Simulation summary

HSE06 on r2SCAN geometries run on amorphous 2:2:1 indium-gallium-zinc oxide, O atom (bonded to 4 In at 2.14 to 2.38 Å), pristine, quenched model 4 (remark: such values missed their lab check; a learned potential made the glass) finished: oxygen-17 quadrupolar coupling C_Q = 1.67 MHz
r2SCAN+rVV10 run on MoS2 (2H, freestanding monolayer, 2% biaxial tension) with N in place of one S atom finished: thermodynamically stable charge state with the Fermi level at mid-gap = 0.00 e
r2SCAN-D4//ωB97X-D3(BJ) run on gas-phase reaction e + CHClBr → CHCl + Br⁺ + 2e (remark: not checked against measurements; a ground state's spin is unsure) finished: minimum energy thermochemically required for the reaction at 0 K = 14.96 eV
scalar-relativistic PBE0 run on pair of neutral Tc and In atoms in vacuum, lowest-energy state found, with respect to the isolated atoms (remark: not checked against measurements) finished: interaction energy at a separation of 2.4 Å = -1.351 eV
harmonic transition-state theory on r2SCAN+rVV10//rev-vdW-DF2 run on surface reaction between MoCl5* and AlH3* giving AlH3Cl* and MoCl4* on molybdenum (110) (remark: the same calculation in rev-vdW-DF2 missed its lab check on barriers; a bond is so stretched that an adsorbate may be little more than its pieces; only an estimate, as no saddle converged) finished: log₁₀(k_−1/s⁻¹), reverse step, per site with θ = 1 for each reacting adsorbate, T = 300 °C = -0.2
transition-state theory on r2SCAN+rVV10 run on clean Cu(111), reaction RuO4 → RuO4* (between the inhibitors) at a full inhibitor layer of butanoic acid (bound by nPrCOOH → C4H7O2* + ½ H2; 6.1 per nm²), in-plane cell area 1.48 nm², pressure of the gas 10 Pa (remark: not checked against measurements; from a constrained structure, not a true saddle; the adsorbed precursor is ionized, so this holds only at about one per cell; the inhibitors move aside, over an unknown barrier; the top may be a constrained point on the way into the layer; with estimated vibrations) finished: common logarithm of the net per-site reaction rate in s⁻¹ at 150 °C, competition from other reactions ignored = -10.4, common logarithm of the net per-site reaction rate in s⁻¹ at 250 °C, competition from other reactions ignored = -8.3, common logarithm of the net per-site reaction rate in s⁻¹ at 350 °C, competition from other reactions ignored = -6.8
ωB97M-V/C-PCM//B3LYP-D4 run on the aqueous cleavage of the Si-O bond of Si((CH2)3NH2)(OH)2-OSiH3 (a cluster model of a low-k film or a silane's monolayer) by HF2⁻, 3 further explicit waters, etchant at 1 mol/L, associative path (remark: this method missed its lab check) finished: effective activation Gibbs energy at 25 °C (maximum rise above the lowest preceding minimum, reactants included) = 47.7 kJ/mol, log10 of the pseudo-first-order Eyring rate constant per bond in s⁻¹ at 25 °C and 1 mol/L etchant = 4.4
rev-vdW-DF2//r2SCAN+rVV10 run on bare GaAs(110) surface, reaction Al (adatom) + Ga (top layer) → Al (top layer) + Ga (adatom) (incorporation of an adatom), 1.35 nm² simulation cell (remark: not checked against measurements; includes a rearrangement of the surface) finished: energy change on incorporation (negative if favorable) = -0.59 eV
HSE06 run on H_i in a-In-Ga-Zn-O (In:Ga:Zn = 5:1:3) (remark: a learned potential made the glass; not checked against measurements; leaves out levels buried in the valence band; some of its traps are shallow in r2SCAN, and may ionise in a larger cell) finished: standard deviation over sites of the filled Kohn-Sham defect level (charge -1, as a hydroxyl beside two trapped electrons) = 0.34 eV
r2SCAN ΔSCF on r2SCAN+rVV10 geometries run on clean Ru(0001), C atom (bonded to 3 H and C; C-C 1.53 Å) of intact adsorbed AlEt3, 0.99 nm⁻² coverage (remark: not checked against measurements; partly dissociated, with a bond stretched by over 18%) finished: core-level C 1s binding-energy shift (relative to C bonded to 3 H and C in gaseous AlEt3, after adding the adsorbate-free surface's work function) = -0.90 eV, initial-state part of the C 1s shift (relative to C bonded to 3 H and C in gaseous AlEt3, after adding the adsorbate-free surface's work function) = 0.89 eV, final-state (screening) part of the C 1s shift (relative to C bonded to 3 H and C in gaseous AlEt3, after adding the adsorbate-free surface's work function) = -1.79 eV
r2SCAN run on oxygen vacancy in amorphous indium–gallium–zinc oxide (In:Ga:Zn atomic ratio 2:3:1), simulation cell of 174 atoms, sample ID 8 (remark: a learned potential made the glass; not checked against measurements; the RPA puts such levels lower in energy; corrected for the glass's own relaxation) finished: (+2/0) charge transition level below the conduction band minimum, between the most stable site of each charge state = -0.27 eV
r2SCAN+rVV10 run on orthorhombic Pca2₁ HfO2 with Ce on 12.5% of cation sites, the dopants ordered in consecutive neighbouring cation planes perpendicular to the polar phase's b axis, Hf28Ce4O64 cell at zero stress, coherent polarization reversal in which polar layers become spacers and vice versa (remark: this method missed its lab check; another path to the same state is lower; real films switch at far lower fields) finished: intrinsic coercive field from max. dE/dP along the path, forward switching = 14.0 MV/cm, intrinsic coercive field from max. dE/dP along the path, backward switching = 14.0 MV/cm
harmonic transition-state theory on optB88-vdW//rev-vdW-DF2 run on Me-amd ligand loss from AlH2(Me-amd)* to give AlH2* and Me-amd* on IrAl(110) with Al/Ir termination, Me-amd: N,N'-dimethylacetamidinate (remark: the same calculation in rev-vdW-DF2 missed its lab check on barriers; the barrier may be far too high, as the path may not begin at the reactant's lowest pose; DFT didn't follow the whole path) finished: log10 of the reactive sticking coefficient at 300 °C = 0.0
LAK run on Ca2MgPd2 in Immm (remark: not checked against measurements) finished: G/A (ballistic) across (111) = 0.556 ×10¹⁵ S/m², orientation-averaged ballistic conductance per unit area = 0.527 ×10¹⁵ S/m²
scalar-relativistic ωB97M-V run on pair of neutral Ar and Ti atoms in vacuum, energies in the center-of-mass system, collision at zero impact parameter, lowest state found (remark: not checked against measurements) finished: distance of closest approach at 1 eV = 2.241 Å, distance of closest approach at 3 eV = 1.903 Å, distance of closest approach at 10 eV = 1.582 Å, distance of closest approach at 30 eV = 1.281 Å, distance of closest approach at 100 eV = 0.952 Å, distance of closest approach at 300 eV = 0.716 Å
PBEsol (partly with r2SCAN force constants) + T-matrix and Boltzmann transport run on zincblende InAs, As vacancy, charge +3, defect conc. 1E20 cm-3, w/o free-carrier scattering (remark: the same calculation in r2SCAN missed its lab check on dopants that give free carriers; the defect's scattering is probably a little low; the host's gap nearly or wholly closes in this functional; a lower structure may have been missed; this charge state may not be the stable one) finished: drop in κ_lat at T = 300 K = 65 %, increase in thermal resistivity at 300 K = 89 m K/kW
B2GP-PLYP-D3(BJ)//ωB97X-D3(BJ) run on gas-phase dissociative electron attachment e⁻ + InMe(OSiH3) → In(OSiH3) + CH3⁻ (remark: not checked against measurements) finished: minimum energy thermochemically required for the reaction at 0 K = 0.49 eV
harmonic transition-state theory on rev-vdW-DF2 run on CF3C(O)O* dissociation into CF3* and CO2* on Ir(211) (remark: this method missed its lab check on barriers) finished: log10 of the forward rate constant in s⁻¹ at 200 °C = -8.3, log10 of the forward rate constant in s⁻¹ at 300 °C = -4.5, log10 of the forward rate constant in s⁻¹ at 400 °C = -1.8, log₁₀(k_−1/s⁻¹), reverse step, per site with θ = 1 for each reacting adsorbate, T = 300 °C = -6.5
r2SCAN-D4//ωB97X-D3(BJ) run on gas-phase dissociative ionization e⁻ + Ta(CH2Ph)Cl4 → Ta(CH2Ph)Cl3 + Cl⁺ + 2 e⁻ (remark: not checked against measurements) finished: minimum energy thermochemically required for the reaction at 0 K = 16.91 eV
r2SCAN ΔSCF on r2SCAN+rVV10 geometries run on bare TiN (100) substrate, N atom (in C9H17HfN2; bonded to 2 C and Hf, and to Ti of the surface; one of 2 alike) of the adsorbed product of the step HfCp(NMe2)3 → Hf(C5H5)(NMe2)2* + NMe2*, 0.86 nm⁻² coverage (remark: not checked against measurements; the program warned about the relaxation's electronic state; the product may have lower forms; the hole is probably overscreened in this small cell) finished: shift in nitrogen 1s binding energy from that of nitrogen bonded to 2 C and Hf in cyclopentadienyltris(dimethylamido)hafnium vapour, on adding the work function of the surface without the adsorbate = -1.03 eV, final-state (screening) part of the N 1s shift (relative to N bonded to 2 C and Hf in gaseous HfCp(NMe2)3, after adding the adsorbate-free surface's work function) = -1.96 eV
rev-vdW-DF2 with HSE06 band edges run on AlSb in F-43m, Ni on Al's site, with the pure elements as reservoirs (remark: not checked against measurements) finished: formation energy (EF = Eg/2) = 1.53 eV, equilibrium charge state for a mid-gap Fermi level = -1 e
r2SCAN run on interstitial H in amorphous In-Ga-Zn oxide (In:Ga:Zn = 1:2:1), charge -1, with H bonded to Ga at 1.60 Å, and 2.57 Å from the nearest O (remark: a learned potential made the glass; this method's wavenumbers just missed their lab check) finished: highest harmonic vibrational frequency of H = 1720 cm⁻¹, H Bader charge = -0.46 e
transition-state theory with Eckart tunneling on ωB97M-V//ωB97X-D3(BJ) run on gas-phase ligand exchange Pt(MeCp)(CH3)3 + SiH2Cl2 → PtH(MeCp)(CH3)2 + SiHCl2CH3 (remark: not checked against measurements; part of the path wasn't followed, so the barrier may be higher) finished: log10 of the high-pressure-limit rate constant (cm³ molecule⁻¹ s⁻¹) at 100 °C = -37.6, log10 of the high-pressure-limit rate constant (cm³ molecule⁻¹ s⁻¹) at 200 °C = -33.1, log10 of the high-pressure-limit rate constant (cm³ molecule⁻¹ s⁻¹) at 300 °C = -30.1, log10 of the high-pressure-limit rate constant (cm³ molecule⁻¹ s⁻¹) at 400 °C = -28.0
r2SCAN run on vacancy-compensated In-doped ZrO2 in the antipolar Pbca structure, 6.25% In on cation sites, 1.56% V_O on O sites, zero pressure, one Zr30In2O63 SQS (remark: not checked against measurements) finished: shortest edge length of the pseudo-cubic unit cell = 5.053 Å, intermediate-length cell edge in the pseudocubic setting = 5.117 Å, longest pseudocubic axis = 5.269 Å